- BaZnGa2Al (I-4m2): r²SCAN density of states within about 0.2 eV of the Fermi energy 0.325 states/eV per atom
- Mo3Pd (Pm-3n): mBEEF density of states within about 0.2 eV of the Fermi energy 0.945 states/eV per atom
- Nb3B4 (Immm), +3% shear strain between [010] and [001]: r²SCAN density of states within about 0.2 eV of the Fermi energy 0.285 states/eV per atom, strain energy per atom 7.063 meV/atom, shear stress τ 7.191 GPa
- Sc4As3Se (Cmmm), on the lattice of Sc4Sb3Se: HSE06 density of states within about 0.2 eV of the Fermi energy 0.288 states/eV per atom
- Cd8Al (I4/mmm): PBEsol density of states within about 0.2 eV of the Fermi energy 0.326 states/eV per atom
- V2Mo (P-3m1): HSE06 density of states within about 0.2 eV of the Fermi energy 0.789 states/eV per atom, average Fermi velocity 4.268 10⁵ m/s
- delta-AuSn (P63/mmc), -0.5% uniaxial strain along [11-20]: LDA (VWN) density of states within about 0.2 eV of the Fermi energy 0.329 states/eV per atom, average Fermi velocity 11.39 10⁵ m/s
- Zr3S4Te2 (P-3m1), +1% biaxial strain in the (0001) plane: r²SCAN-L density of states within about 0.2 eV of the Fermi energy 0.188 states/eV per atom